Calculated properties

Calculations on CsRb3Pd2Se4 in Cm with HSE06 yield a mean Rb–neighbor distance (17 nearest neighbors) of 3.946 Å and a mean Cs–neighbor distance (17 nearest neighbors) of 3.954 Å.